DFT results

Within DFT-r2SCAN, CuCl (I4/m) is found to have a density of 3.57 g/cm³, an energy above competing phases of 88 meV/atom and a cohesive energy of 3.11 eV/atom. Measurements on CuCl (F-43m) find a cohesive energy of 143 kcal/mol (four-coordinate structure). Measurements on CuCl (nantokite, F-43m) find a density of 4.14 g/cm³ (measured specific gravity).